Task: estimate the ωB97M-V/SMD//B3LYP-D4 with no outer waters result for the aqueous [Ti(C2H5NO2)(OH)(H2O)4]²⁺ ion (octahedral, doublet, ligand bound by 1 carboxyl O, protonated at amine N; ligand, in any protonation state: glycinate).
Answer: intrinsic atomic orbital partial charge on titanium 1.39 e, intrinsic atomic orbital charge on the glycinate ligand 0.36 e, intrinsic atomic orbital (IAO) charge of the hydroxo ligand -0.38 e, mean IAO partial charge on the H₂O ligands 0.16 e, IAO charge on the most positive H 0.441 e and integrated spin density on Ti 1.00